Hg4Sb (R-3m) was studied in PBE, where its energy of formation equals 0.11 eV/atom.

Within PBE, a two-dimensional crystal of ordered W0.5Mo0.5Te2 (+0.8% biaxial strain in its plane) (remark: doubtful: the k-points may have missed a band edge, or a crossing of bands) is found to have an electron affinity of 3.80 eV.